Calculated properties

With PBE, we obtain for cubic titanium monoarsenide [Fm-3m, cubic] (biaxially strained by -4.5% in the (001) plane, cell otherwise fixed) a mean nearest-neighbor separation of 2.478 Å, a shortest As nearest-neighbour distance of 2.478 Å and a longest center-to-vertex distance in the As coordination polyhedron of 2.595 Å.
Calculations on Mg5ZnP2BiAs [Amm2] (on the lattice of Cd5ZnP2BiAs) with PBEsol yield a mean nearest-neighbor separation of 2.522 Å and an average distance from the Mg site to the atoms in its nearest-neighbour shell of 2.675 Å.
With PBE, we obtain for tetragonal SrRh2P2 [I4/mmm, tetragonal] (at the lattice parameters of BaRh2P2) a mean nearest-neighbor separation of 2.575 Å and an average of the 20 shortest interatomic distances from the Sr site of 3.640 Å.
Calculations on V3GeTe5Se [Fmm2] (+1.5% shear strain between [010] and [001]) with PBE yield a mean nearest-neighbor separation of 2.717 Å, a shortest Ge nearest-neighbour distance of 2.739 Å and a longest center-to-vertex distance in the Ge coordination polyhedron of 3.030 Å.
Calculations on cubic perovskite CsHgF3 (biaxially strained by +2% in the (001) plane, cell otherwise fixed) with PBE yield a mean nearest-neighbor separation of 2.555 Å, a shortest Cs nearest-neighbour distance of 3.337 Å and a longest center-to-vertex distance in the Cs coordination polyhedron of 3.370 Å.
With r2SCAN, we obtain for tetragonal Ba2PbWO6 [I4/m, tetragonal] (at the lattice parameters of Ba2CaWO6) a mean nearest-neighbor separation of 2.099 Å and an average of the 6 shortest interatomic distances from the Pb site of 2.388 Å.
Calculations on PbSiCSn [R3m] (on the lattice of GeSiCSn) with rev-vdW-DF2 yield a mean nearest-neighbor separation of 2.245 Å and an average distance from the Pb site to the atoms in its nearest-neighbour shell of 2.737 Å.
With PBEsol, we obtain for InAlO3 [P63/mmc] (on the lattice of LuAlO3) a mean nearest-neighbor separation of 1.939 Å and an average of the 6 shortest interatomic distances from the In site of 2.198 Å.
With rev-vdW-DF2, we obtain for orthorhombic boron nitride [Fmm2, orthorhombic] (+2.4% axial strain along [100] at fixed cross-section) a mean nearest-neighbor separation of 1.455 Å, a shortest N nearest-neighbour distance of 1.455 Å and a longest center-to-vertex distance in the N coordination polyhedron of 1.473 Å.
With r2SCAN, we obtain for YAlGa2N4 [I-4] (+1.6% uniaxial strain along [001], other dimensions held) a mean nearest-neighbor separation of 1.980 Å, a shortest N nearest-neighbour distance of 1.925 Å and a longest center-to-vertex distance in the N coordination polyhedron of 2.225 Å.
Calculations on HfP2S6 [Fdd2] (+1% biaxial strain in the (001) plane, other dimensions held) with r2SCAN yield a mean nearest-neighbor separation of 2.078 Å, a shortest S nearest-neighbour distance of 2.013 Å and a longest center-to-vertex distance in the S coordination polyhedron of 2.033 Å.
With PBE, we obtain for MgV2O4 [Imma] (+1.5% shear strain between [100] and [001]) a mean nearest-neighbor separation of 1.940 Å, a shortest V nearest-neighbour distance of 1.879 Å and a longest center-to-vertex distance in the V coordination polyhedron of 2.060 Å.
Calculations on Cd3SeTe2 [Imm2] (+1.2% shear strain between [010] and [100]) with PBEsol yield a mean nearest-neighbor separation of 2.690 Å, a shortest Cd nearest-neighbour distance of 2.634 Å and a longest center-to-vertex distance in the Cd coordination polyhedron of 2.803 Å.
Calculations on trigonal Mg2CdZn3O6 [P3m1, trigonal] (biaxially strained by +2% in the (11-20) plane, cell otherwise fixed) with PBE yield a mean nearest-neighbor separation of 2.191 Å, a shortest Cd nearest-neighbour distance of 2.372 Å and a longest center-to-vertex distance in the Cd coordination polyhedron of 2.392 Å.
With PBEsol, we obtain for tetragonal MoRe2O9 [P4/mmm, tetragonal] (biaxially strained by +2% in the (100) plane, cell otherwise fixed) a mean nearest-neighbor separation of 1.898 Å, a shortest Mo nearest-neighbour distance of 1.886 Å and a longest center-to-vertex distance in the Mo coordination polyhedron of 1.967 Å.
With r2SCAN, we obtain for orthorhombic HgCdSeTe [Pmm2, orthorhombic] (biaxially strained by -4.5% in the (010) plane, cell otherwise fixed) a mean nearest-neighbor separation of 2.645 Å, a shortest Cd nearest-neighbour distance of 2.605 Å and a longest center-to-vertex distance in the Cd coordination polyhedron of 2.739 Å.
Calculations on monoclinic AlW2Mo3 [Pm, monoclinic] (biaxially strained by +2% in the (100) plane, cell otherwise fixed) with r2SCAN yield a mean nearest-neighbor separation of 2.731 Å, a shortest Mo nearest-neighbour distance of 2.722 Å and a longest center-to-vertex distance in the Mo coordination polyhedron of 3.309 Å.
Calculations on monoclinic WMoSe4 [P21/m, monoclinic] (+2.4% axial strain along [100] at fixed cross-section) with PBE+D3(BJ) yield a mean nearest-neighbor separation of 2.546 Å, a shortest Mo nearest-neighbour distance of 2.508 Å and a longest center-to-vertex distance in the Mo coordination polyhedron of 2.834 Å.
Calculations on a freestanding sheet of Fe2PCl with PBEsol yield a mean nearest-neighbor separation of 2.293 Å, a height difference Δz between the highest and lowest atoms of 3.149 Å, a cell length a of 3.413 Å and an average of the 4 shortest interatomic distances from the P site of 2.264 Å.
Calculations on trigonal AlIn2Ga3As6 [P31m, trigonal] (+1.5% [11-20]/[0001] shear strain) with PBEsol yield a mean nearest-neighbor separation of 2.476 Å, a shortest Ga nearest-neighbour distance of 2.458 Å and a longest center-to-vertex distance in the Ga coordination polyhedron of 2.497 Å.
With PBE, we obtain for Hg2ZnTe3 [Imm2] (-2.25% uniaxial strain along [100], other dimensions held) a mean nearest-neighbor separation of 2.729 Å, a shortest Te nearest-neighbour distance of 2.664 Å and a longest center-to-vertex distance in the Te coordination polyhedron of 2.859 Å.
With PBEsol, we obtain for orthorhombic LaPt [Cmcm, orthorhombic] (at the lattice parameters of ZrPt) a mean nearest-neighbor separation of 2.760 Å and an average of the 7 shortest interatomic distances from the La site of 2.824 Å.
With PBE, we obtain for orthorhombic GeAs2S2Te2 [Imm2, orthorhombic] (at the lattice parameters of GeSb2S2Te2) a mean nearest-neighbor separation of 2.443 Å and an average of the 6 shortest interatomic distances from the As site of 2.944 Å.
With LDA, we obtain for WVN2 [P3m1] (+3.6% shear strain between [1-100] and [11-20]) a mean nearest-neighbor separation of 1.872 Å, a shortest W nearest-neighbour distance of 1.956 Å and a longest center-to-vertex distance in the W coordination polyhedron of 2.079 Å.